Cu2GeO3 [Pma2, #28] / r2SCAN / modulus of elasticity in shear: 15 GPa / Young's modulus: 42 GPa